hybrid DFT (HSE06) run on Ba3Ga2O6 (No. 139) finished: lowest optical phonon frequency at Γ (imaginary shown as negative) = 66.06 cm⁻¹
BEEF-vdW run on MgY2Te4 (R-3m) (remark: without LO-TO splitting) finished: highest optical phonon frequency at Γ = 228 cm⁻¹
hybrid DFT (HSE06) run on NaCaCdAs (No. 216) finished: cell volume per atom = 24.6 Å3/atom
r²SCAN+SOC run on Cu5SnSb (No. 123) finished: density of states within about 0.2 eV of the Fermi energy = 0.266 states/eV per atom
HSEsol run on Li2Be2PBi (No. 99) finished: theoretical band-gap energy = 0.85 eV
hybrid DFT (HSE06) run on chalcopyrite BeSiN2 (I-42d), +0.75% biaxial strain in the (100) plane finished: theoretical band-gap energy = 4.89 eV
DFT (PBEsol) run on rocksaline MgMoN2 finished: theoretical direct gap Eg,dir = 1.641 eV
DFT (PBEsol) run on SrYCuSe3 (No. 63), fixed BaYCuSe3 cell finished: theoretical direct gap Eg,dir = 1.198 eV
r²SCAN+SOC run on Cs2Pb2BrCl5 (No. 8) finished: cell volume per atom = 35.0 Å3/atom
rVV10 run on WO2Cl2 (Pmc21), -2% biaxial strain in the (100) plane finished: strain energy = 9.716 meV/atom, mean biaxial stress (tension positive) = -3.554 GPa
vdW-DF3-opt2 run on VFe4AlSi2 (No. 166) finished: lowest optical phonon frequency at Γ (imaginary shown as negative) = 192.4 cm⁻¹
rev-vdW-DF2 run on KIBr2 (No. 194) finished: direction-averaged hole mass mh (harmonic mean) = 1.830 m_0, c11 = 8.56 GPa, c12 = 6.84 GPa, c13 = 10.60 GPa, c33 = 27.01 GPa
r²SCAN+rVV10 run on GaScSeTe2 (No. 166) finished: density of states within about 0.2 eV of the Fermi energy = 0.274 states/eV per atom
DFT (LDA) run on Y6WO12 (No. 148) finished: theoretical band-gap energy = 3.20 eV
DFT (PBEsol) run on BeZnCdS2Se (No. 4) finished: static k value = 9.6
PET-OMAD-S (machine-learned potential) run on Al7P2As4Sb (R3m) finished: GH = 34.39 GPa, Hill-averaged Young's modulus = 88.29 GPa, c11 = 118.3 GPa, c12 = 46.35 GPa, c13 = 37.37 GPa, c33 = 133.3 GPa
HISS run on InAl5AsSb5 (P3m1) finished: theoretical direct gap Eg,dir = 1.504 eV
DFT (PBEsol) run on Cd2OTe (No. 62) finished: GH = 8.84 GPa, Hill-averaged Young's modulus = 25.26 GPa, νH = 0.428, vL (polycrystal) = 3.190 km s⁻¹, isotropic aggregate VS = 1.132 km s⁻¹, Debye temperature from elastic wave velocities = 136.3 K
SG4 run on Pt5Au (No. 123) (remark: without LO-TO splitting) finished: highest optical phonon frequency at Γ = 194 cm⁻¹
QSGW run on ZnPbF6 (No. 148) finished: theoretical direct gap Eg,dir = 7.709 eV
hybrid DFT (HSE06) run on CdZn3Te2Se2 (No. 25) finished: theoretical band-gap energy = 1.59 eV
DFT (PBEsol) run on W2GeSi3 (No. 123) finished: density of states within about 0.4 eV of the Fermi energy = 0.170 states/eV per atom, GH = 186.7 GPa, Hill-averaged Young's modulus = 437.4 GPa, c11 = 476.0 GPa, c12 = 68.83 GPa, c13 = 99.33 GPa
DFT (PBEsol) run on LaCu2Al (No. 166) finished: lowest optical phonon frequency at Γ (imaginary shown as negative) = 103.9 cm⁻¹
WC run on In3Al2P4Sb (No. 160) finished: conduction-band effective mass = 0.08 m_0